Calculated properties

crystal, space group, system, theory, remark, result
coplanar N_Te–V_Te defect pair in 2D 2H-MoTe2 (free-standing monolayer), -, -, dielectric-dependent range-separated hybrid r²SCAN, a charge is only barely stable; such values missed their lab check, transition level above valence band (+1/0) 0.11 eV; transition level below conduction band (+1/0) 1.79 eV; transition level relative to the vacuum level (+1/0) -5.29 eV
sinoite (Si2N2O), -, "Sb replacing Si (SbSi), overall spin moment 1 μB when the defect charge is -2, 0 μB when it is -3, metastable arrangement when it is -3", hybrid DFT (HSE06), one charge is never the lowest (negative U); the same atoms are lower as another defect, transition level above valence band (-2/-3) 5.55 eV; transition level below conduction band (-2/-3) 1.04 eV
antimonselite (Sb2Se3), -, W interstitial (W_{i}), DD-RSH-CAM, "a lower state may be missing; spin-orbit coupling matters here, and is left out; less sure for a partly filled d or f shell; a charge may not be stable; an unsure finite-size correction; this method missed its lab check", transition level above valence band (+6/+5) 0.09 eV; transition level below conduction band (+6/+5) 1.29 eV
luzonite Ga0.75Al0.25As, -, "Ba replacing Ga (BaGa), chemically ordered alloy", G0W0@r²SCAN + r²SCAN relaxation energies, not converged with the cell's size; not checked against measurements, transition level above valence band (+1/0) 0.33 eV; transition level above valence band (0/-1) 0.78 eV
rhombohedral MoS2, -, Na replacing Mo (NaMo), DD-RSH-CAM, -, transition level above valence band (0/-1) 0.09 eV
an extra La atom in porous organosilicate glass (SiCOH) with two methyl groups to three Si, -, mean over cells' lowest sites, DFT (r2SCAN), not checked against measurements; the glass is a bond-switching model, transition level above valence band (+2/+1) 1.59 eV; transition level above valence band (+1/0) 4.82 eV
diamond cubic Si, Fd-3m, "C on Si's site next to Sb on Si's site, net spin 1 μB at charge 0 and 0 μB at charge -1", hybrid DFT (HSE06), -, transition level above valence band (0/-1) 1.12 eV; transition level below conduction band (0/-1) 0.02 eV
cubic ordered In0.25Al0.75As, P-43m, "F replacing As (FAs), chemically ordered alloy", G0W0@r²SCAN + r²SCAN relaxation energies, not converged with the cell's size; not checked against measurements, transition level above valence band (+2/0) 0.68 eV
additional cobalt atom in the amorphous SrTiO3 matrix, -, "ground-state site in each structural model, averaged over models", PBEsol on r²SCAN geometries, not checked against measurements; a learned potential made the glass, transition level above valence band (+3/+2) 0.93 eV; transition level above valence band (+2/+1) 1.88 eV; transition level above valence band (+1/0) 2.39 eV
hexagonal GaN, -, "Sc replacing Ga adjacent to the F interstitial (Sc_{Ga}–F_{i}), total magnetic moment 1 μB for q = 0 and 0 μB for q = -1", DD-r²SCAN, one charge is never the lowest (negative U), transition level above valence band (0/-1) 0.77 eV; transition level below conduction band (0/-1) 2.92 eV
monoclinic HfO2, P21/c, "Al on Hf's site next to a vacancy of O, on the O site with 4 Hf neighbours at a mean 2.20 Å, net spin 1 μB at charge 0 and 0 μB at charge -1, in a metastable form at charge 0", hybrid DFT (HSE06), -, transition level above valence band (0/-1) 4.15 eV; transition level below conduction band (0/-1) 1.57 eV
HfZrO4, Pc, "C on O's site next to Mg on Hf's site, an ordered alloy, in its lowest form at each charge", DD-r²SCAN, not checked against measurements, transition level above valence band (+2/-1) 3.98 eV; pressure coefficient of the transition level's height above the valence band (+2/-1) 4 meV/GPa; pressure coefficient of the transition level's depth below the conduction band (+2/-1) 10 meV/GPa
ZrSiO4, I41/amd, Cd on Zr's site, DD-RSH-CAM, a charge may not be stable, transition level above valence band (0/-1) 1.96 eV; transition level below conduction band (0/-1) 6.04 eV; transition level above valence band (-1/-2) 2.08 eV; transition level below conduction band (-1/-2) 5.92 eV
hexagonal GeO2, -, "Mg replacing Ge (MgGe), most stable configuration of each charge state", DD-r²SCAN, a doubtful state; not checked against measurements, transition level above valence band (0/-1) 3.34 eV; pressure coefficient of the transition level's height above the valence band (0/-1) 101 meV/GPa; pressure coefficient of the transition level's depth below the conduction band (0/-1) -53 meV/GPa
additional nickel atom in the amorphous ZrSiO4 matrix, -, "ground-state site in each structural model, averaged over models", PBEsol on r²SCAN geometries, not checked against measurements; a learned potential made the glass; charge or spin leaves the guest in some cells; an electronic state is unsure; this method may prefer other sites; inside a band, transition level above valence band (+3/+2) -0.05 eV
zinc-blende CdTe, F-43m, Rh replacing Cd (RhCd), DD-RSH-CAM, "spin-orbit coupling matters here, and is left out; may be too deep; less sure for a partly filled d or f shell", transition level above valence band (0/-1) 1.40 eV; transition level below conduction band (0/-1) 0.57 eV